tetragonal Mn₃Ta₃C [I4₁md] | r2SCAN | Bader partial charge averaged over Ta sites 1.01 e | Bader partial charge averaged over Mn sites -0.30 e | Bader partial charge averaged over C sites -2.11 e
monoclinic CoFe [Cm] | r2SCAN + spin-orbit coupling | MAE per unit volume 0.28 MJ/m³ | MAE 0.020 meV per magnetic atom | μ₀H_a 0.30 T | hardness parameter κ 0.25 | upper bound on (BH)_max 496 kJ/m³ | spin magnetization 2.40 T [experiment: Fe0.5Co0.5 (alloy): magnetic anisotropy constant = -0.0068 MJ/m³ (293 K, K1); CoFe (phase not stated): saturation magnetisation = 2.45 T (Permendur, nominal 50% Co)]
monoclinic Al₃CuCa₃ [C2/m] | r2SCAN | ħω_p (intraband, unscreened) 3.70 eV | smallest principal value of unscreened ħω_p 2.41 eV | lowest plasmon energy 11.82 eV | LSPR quality factor −ε′/ε″ (λ = 633 nm) 0.64 | solar absorptivity of the opaque material 35 % | visible light transmittance of a 10 nm film 36 %
cubic TaPdBa₂O₆ [Fm3̄m] | r2SCAN | shortest Ta–O distance 1.98 Å | shortest Pd–O distance 2.11 Å | shortest Ba–O distance 2.90 Å
tetragonal WCdLiF₈ [I4̄] | HSE06 | largest unsigned sphere-projected magnetic moment among tungsten sites 0.50 μ_B
La2Rh3GaGe4 [P-4m2] | r2SCAN | colour parameter L* 74 | CIELAB a* 3 | b* 3 | CIELAB chroma C* 4
Fr2Ga2As2O [C2/m] | HSE06 | calculated electronic band gap 1.57 eV
La4Ag3Ga [P4/mmm] | r2SCAN | shortest La–Ga distance 3.25 Å | shortest La–Ag distance 3.27 Å